DFT results

| formula | symmetry | method | remark | enthalpy of mixing ΔH_mix from the P-43m end members Cu4OS and Cu4OSe [meV atom⁻¹] |
|---|---|---|---|---|
| Cu8O2SeS | F-43m | LDA+U | doubtful: it includes the strain energy of another functional's geometry | 11.16 |